Calculated properties

RPBE//rev-vdW-DF2 predicts that the (103) surface of NbAl3 (space group I4/mmm) (outer planes as cut: Nb/Al/Al/Al at depths of 0.0/0.6/1.2/1.7 Å, axes: 3.8 × 3.8 × 8.6 Å) (remark: not checked against measurements) has a surface energy γ (at mid-range chemical potentials) of 2.60 J/m^2.
PBEsol on HSE06 geometries gives arsenic-site oxygen (OAs) in GaAs (charge 0, spin 1/2, about C3v symmetry, nucleus: As with 4 Ga at 2.45 to 2.48 Å, 8.33 Å from the atom with the most spin, mean of 6 alike) (remark: this charge is never the stable one; the isotropic part lacks core polarization; in a test radical the isotropic part was over 25% off the all-electron value) a ⁷⁵As isotropic hyperfine coupling constant a<sub>iso</sub> of 12.6 MHz and a ⁷⁵As dipolar hyperfine coupling A<sub>dip</sub> (A∥ = A<sub>iso</sub> + 2A_dip) of 0.98 MHz.
RPBE-D3//r²SCAN+rVV10 gives InMe3 adsorbed on amorphous Si3N4 with 4.3 NH2 and 4.3 NH per nm² (coverage 0.86 per nm², reacted: split into InC2H6 (on N) and CH3 (on Si), 1 In-C bond opened) (remark: not checked against measurements; one small patch, and a learned potential made the glass; the surface is metastable, as it has a lower form; other products may be lower) an adsorption energy of the reacted state relative to the gas-phase molecule (negative if exothermic) of -2.41 eV.
r²SCAN + Landauer transport gives the fcc Cu(111) / 7.5 N atoms per nm² / fcc Cu(111) junction (listed from the bottom up, close-packed rows parallel, the two leads twinned) (remark: this method missed its lab check on sharp joins of pure metals; an idealized interface; a lower structure may exist) a resistance-area product of 1.45 fΩ m², an average probability of electron reflection of 61.8 % and a Landauer G/A of 0.4261 ×10¹⁵ S/m².
B2GP-PLYP-D3(BJ)//ωB97X-D3(BJ) gives gaseous OsI (name: osmium monoiodide) (remark: not checked against measurements; includes a large, rough spin-orbit shift) an AIE of 8.12 eV and an electron affinity (adiabatic) of 1.91 eV.
HSE06 gives oxygen vacancy defect in a monoclinic-phase HfO<sub>2</sub>(010) capacitor with top and bottom TiN(001) electrodes and 7.5 more oxygen atoms per nm² (2.1 Å from the terminating plane of the electrode at interface 2, local bonding 2 Hf + 1 Ti, density per area 9.4×10¹³ cm⁻²) (remark: one site in one model; includes a wider rearrangement of the stack; not checked against measurements) a formation energy with E<sub>F</sub> at the electrode Fermi level, relative to O<sub>2</sub> molecules of 2.59 eV, an E<sub>scav</sub> of this O onto an interior N site of the electrode, that N pushed towards or into the interface (negative = favourable) of 2.02 eV, a reaction energy for O scavenging from this site by an existing N vacancy in the electrode (negative = exothermic) of -2.15 eV and a segregation energy of this site's O to the nearer interface (negative = segregation favored) of 0.33 eV.
harmonic transition-state theory on optB88-vdW//rev-vdW-DF2 predicts that surface decomposition of CH<sub>2</sub>NCH* to CH<sub>2</sub>NC* + H* on the Si termination of NiSi<sub>2</sub>(111) (remark: the same calculation in rev-vdW-DF2 missed its lab check on barriers; the surface itself rearranges) has a log10 of the forward rate constant in s⁻¹ at 200 °C of 2.1, a log10 of the forward rate constant in s⁻¹ at 300 °C of 4.2 and a log10 of the forward rate constant in s⁻¹ at 400 °C of 5.8.
transition-state theory on r²SCAN+rVV10 predicts that tricarbonyl(trimethylenemethane)ruthenium adsorbed on a full inhibitor layer of aniline (bound by aniline → C6H6N* + ½ H2; 4.5 per nm²) on pristine TiN(100) (cell footprint 1.78 nm², gas pressure set to 10 Pa) (remark: not checked against measurements; its electronic state is in doubt; with estimated vibrations) has a log10 θ<sub>eq</sub> of the intact molecule at 250 °C, neglecting reactions of -10.4.
LAK on r²SCAN geometries predicts that In2O3 (Ia-3) with Al on 3.12% of the In sites (9.5×10²⁰ cm⁻³) (periodic array of neutral dopants, site beside 6 O, at the undoped r2SCAN lattice, site symmetry -3, no spin-orbit coupling) (remark: not checked against measurements; another form is close in energy, and other methods may prefer it) has a valence-band shift ΔE<sub>v</sub> relative to the undoped crystal, aligned at the host cores of 0.026 eV, a Bloch spectral weight of the VB edge of 93 %, an Al character of the VBM of 0.1 %, a shift of the conduction band minimum on doping, referenced to the host atomic cores of 0.015 eV, a Bloch character retained by the conduction band edge of 100 % and an Al character of the CBM of 0.8 %.
RPBE//rev-vdW-DF2 gives surface-bound Al(CH<sub>3</sub>CH(CH<sub>2</sub>)CH<sub>3</sub>)2(acac) on RhAl(110) terminated by both aluminum and rhodium atoms (acac: acetylacetonate) (remark: the same calculation in rev-vdW-DF2 missed its lab check) an E<sub>ad</sub> (negative = bound) of 1.01 eV and a formation energy w.r.t. Al(s) + CH<sub>4</sub>(g) + H<sub>2</sub>O(g) + H<sub>2</sub>(g) of 11.93 eV.
HISS predicts that interstitial O in amorphous InGaZnO4 (at a site where it rests at charge 0 as a peroxide ion, with O bonded to Ga at 1.94 Å, In at 2.21 Å, and O bonded to In at 2.10 Å, Zn at 2.17 Å) (remark: a learned potential made the glass; not checked against measurements, and a related check on crystals missed; a single hole may be bound too weakly; one site in one model) has a (0/−) charge transition level below the CBM of 1.16 eV, a (−/2−) charge transition level below the CBM of 2.26 eV, a (0/−) charge transition level above the VBM of 2.11 eV and a (−/2−) charge transition level above the VBM of 1.01 eV.
transition-state theory on r²SCAN+rVV10 predicts that the reaction [C2H3O2]* + HfCp2Cl2 → Cl* + [C2H3O2]Hf(C5H5)2Cl* (HfCp2Cl2 = dichlorobis(cyclopentadienyl)hafnium) at a full inhibitor layer of acetic acid (bound by AcOH + OH* → C2H3O2* + H2O; 6.7 per nm²) on amorphous HfO2 with 6.7 OH per nm² (1.19 nm² cell, gas at 10 Pa) (remark: not checked against measurements; a higher saddle may lie on the way; an unconfirmed saddle; in the adsorbed product the ligand only bridges to the surface; one patch of a glass that a learned potential made; with estimated vibrations) has a log10(k<sub>rev</sub>/s⁻¹) at 250 °C of 10.6.
optB88-vdW//rev-vdW-DF2 predicts that loss of one O atom from adsorbed WOF<sub>3</sub> to the surface, forming WF<sub>3</sub>* and O*, on Si-terminated WSi<sub>2</sub>(112) in the tetragonal phase (remark: the same calculation in rev-vdW-DF2 missed its lab check; a much lower path may exist) has an activation barrier relative to the adsorbed reactant of 1.36 eV.
ωB97M-V/SMD//B3LYP-D4 predicts that the transformation of CH<sub>3</sub>C(O)OOH plus SiH<sub>3</sub>(GeH<sub>3</sub>) into CH<sub>3</sub>COOH plus GeH<sub>2</sub>(OH)(SiH<sub>3</sub>) under aqueous conditions (pure water as a continuum only, non-dissociated solutes at 1 mol/L) (remark: checked against only a few measurements) has a free-energy change ΔG from reactants to products at 25 °C of -354.8 kJ mol⁻¹ and an electronic energy of reaction of -362.2 kJ mol⁻¹.
PBEsol gives the interstitially P-doped Σ3 (111)[1-10] symmetric tilt GB in bcc W (uniaxial tensile strain along the GB normal at 0 K with fixed transverse dimensions, one phosphorus atom per 0.17 nm² of GB, bicrystal of 30 sites, 4.5 Å wide at its narrowest, 14 Å between GBs) (remark: not checked against measurements; the boundary with P rearranged before its highest stress) a change in peak tensile stress relative to the pristine grain boundary of -44.5 %.
r²SCAN+rVV10 on rescaled rev-vdW-DF2 geometries predicts that Co/Si-terminated CoSi<sub>2</sub>(110) with one Co atom 3.8 Å below the surface replaced by P (remark: the same calculation in rev-vdW-DF2 missed its lab check on pure metals) has an E<sub>sub</sub> (P from PH<sub>3</sub>(g) − 3/2 H<sub>2</sub>(g), Co to FM bulk Co) of 1.34 eV.
HSE06 predicts that Cd on Al's site in zinc-blende AlAs (space group F-43m) has a nearest-neighbour Cd–As distance, charge state 0 of 2.55 Å, a displacement of Cd from the lattice site in charge state 0 of 0.07 Å, a nearest-neighbour Cd–As distance, charge state -1 of 2.57 Å and a displacement of Cd from the lattice site in charge state -1 of 0.04 Å.
r2SCAN gives a Zn atom (bonded to 4 O; 2.87 Å from the defect) at an O vacancy (charge +2; the missing O was bonded to 3 In and 1 Zn; nearest metals In at 2.2 Å, In at 2.2 Å, In at 2.4 Å, Zn at 2.9 Å and In at 3.6 Å) in amorphous In-Ga-Zn oxide (In:Ga:Zn = 2:1:1) (remark: such values missed their lab check; a learned potential made the glass; includes a lasting rearrangement of the glass) a ⁶⁷Zn quadrupolar coupling constant C_Q of -32.2 MHz and an asymmetry η<sub>Q</sub> of the quadrupole coupling tensor of 0.42.
r²SCAN+rVV10 gives a surface Si atom (bonded to 3 O, and to S of the adsorbate; 1.2 Å below the adsorbate-free surface's top heavy atom) beside adsorbed atomic S on OH-terminated α-cristobalite SiO<sub>2</sub>(101) bearing 4.9 single Si–OH groups per square nanometer (0.61 nm⁻² coverage) (remark: at best metastable, as a reacted form is lower; a bond of the surface opens) a length of the shortest silicon–oxygen bond of 1.62 Å, a max. Si-O bond distance of 1.63 Å and a d(Si–S_ads) of 2.11 Å.
LAK on r²SCAN geometries predicts that a Zn atom (neighbours O at 1.93, 1.94, 1.94 and 2.33 Å; nearest metal Ga at 2.82 Å; 2.37 Å from the defect) at an O vacancy (charge +2; the missing O was bonded to 2 Ga and 1 Zn; nearest metals Ga at 2.1 Å, Zn at 2.4 Å, Zn at 3.1 Å, Ga at 3.2 Å and Zn at 3.5 Å) in amorphous In-Ga-Zn-O (In:Ga:Zn = 1:1:2) (remark: such values missed their lab check; a learned potential made the glass) has a ⁶⁷Zn quadrupolar coupling constant C_Q of 39.2 MHz and an asymmetry η<sub>Q</sub> of the quadrupole coupling tensor of 0.21.
rev-vdW-DF2 gives Mo(HBr)N adsorbed on the Mo/N-terminated (001) surface of β-Mo<sub>2</sub>N a shortest adsorbate-surface Mo-Mo bond length of 2.43 Å, a d<sub>min</sub>(N–Mo), adsorbate N to surface Mo of 2.08 Å, a Mo–Br bond distance in the adsorbate of 2.63 Å, a Br–H bond distance in the adsorbate of 1.48 Å and a Mo–N bond distance in the adsorbate of 1.83 Å.
transition-state theory with Eckart tunneling on ωB97M-V//ωB97X-D3(BJ) predicts that gas-phase NH3 activation by RuCl2(CO)2 through oxidative addition to yield RuH(NH2)Cl2(CO)2 (remark: this method missed its lab check on rates; may be far slower at low pressure; the pair may be trapped as a complex) has a log10 of the reaction efficiency k/k<sub>coll</sub> at 100 °C in the high-pressure limit of -16.0, a log10 of the reaction efficiency k/k<sub>coll</sub> at 200 °C in the high-pressure limit of -13.6, a log10 of the reaction efficiency k/k<sub>coll</sub> at 300 °C in the high-pressure limit of -12.0 and a log10 of the reaction efficiency k/k<sub>coll</sub> at 400 °C in the high-pressure limit of -10.8.
PBEsol on r²SCAN+rVV10 geometries predicts that perovskite BaTiO<sub>3</sub>:Ca (4 Ca_Ba per 8 f.u.) (one SQS supercell at zero stress, Pmm2 symmetry, a<sub>pc</sub> ≤ b<sub>pc</sub> ≤ c<sub>pc</sub>) (remark: not checked against measurements) has a site-averaged aa component of the Ba Born effective charge tensor of 2.67 e, a mean Born effective charge Z*<sub>bb</sub> of Ba of 2.72 e, an avg. Ba Born effective charge (BEC, cc component) of 2.96 e, a site-averaged aa component of the Ca Born effective charge tensor of 2.56 e, a mean Born effective charge Z*<sub>bb</sub> of Ca of 2.55 e and an avg. Ca Born effective charge (BEC, cc component) of 2.60 e.
DD-PBE0 on HSE06 geometries predicts that O on N's site next to a vacancy of N in wurtzite AlN (space group P63mc) (charge +1, spin 1/2, about Cs symmetry, nucleus: Al with 3 N at 1.85 to 1.86 Å and 1 O at 1.90 Å, 3.19 Å from the atom with the most spin) (remark: the isotropic part lacks core polarization) has a ²⁷Al Fermi contact coupling A<sub>iso</sub> of 11.6 MHz and a ²⁷Al dipolar hyperfine coupling b (A<sub>∥</sub> = a<sub>iso</sub> + 2b) of 1.33 MHz.